1. Ni2VPO7 (space group Cm), Au_Ni defect, 1/6 substitution: DFT (r2SCAN) ΔE_sub 3.24 eV
2. Ta3Ru4Al (space group R-3m), Nb_Ta defect (8-fold site), 1/12 substitution: DFT-PBEsol ΔE_sub 0.21 eV
3. InGa4Al3Sb8 (space group Cm), As substituting for Sb (site 2 of 8), 1 in 24: r²SCAN+SOC (remark: doubtful: it includes the strain energy of another functional's geometry) ΔE_sub -0.53 eV
4. MgZrNb2O8 (space group P2), Y_Zr defect, 1/4 substitution: DFT (r2SCAN) ΔE_sub 2.43 eV
5. InAl5P3Sb3 (space group P3m1), Cd_In defect, 1/4 substitution: r²SCAN+rVV10 ΔE_sub 0.03 eV
6. L12 Ni3Ge, Ga_Ge defect, 1/8 substitution: SevenNet-l3i5 (machine-learned potential) ΔE_sub -0.10 eV
7. Ge9Si5 (space group Cm), Sn_Si defect (site 2 of 5), 1/15 substitution: GAM (remark: doubtful: it includes the strain energy of another functional's geometry) ΔE_sub 0.39 eV
8. Zr2PdAl (space group P4/mmm), Hf_Zr defect, 1/16 substitution: optB88-vdW (remark: doubtful: it includes the strain energy of another functional's geometry) ΔE_sub 0.12 eV
9. Ba3SiO5 (space group I4/mcm), Lu_Ba defect (8-fold site), 1/12 substitution: hybrid DFT (HSE06) (remark: doubtful: it includes the strain energy of another functional's geometry) ΔE_sub 1.21 eV
10. Sr3Sn2O7 (space group Cmcm), Cu_Sn defect, 1/4 substitution: DFT (r2SCAN) (remark: doubtful: the cell's symmetry or starting geometry may have kept it from a lower structure) ΔE_sub 5.45 eV
11. SrGa4O7 (space group C2/c), Ca_Ga defect (site 2 of 2), 1/8 substitution: hybrid DFT (HSE06) ΔE_sub 1.38 eV
12. Li5Tl2 (space group R-3m), Cd_Tl defect, 1/8 substitution: DFT (LDA) (remark: doubtful: it includes the strain energy of another functional's geometry) ΔE_sub 0.33 eV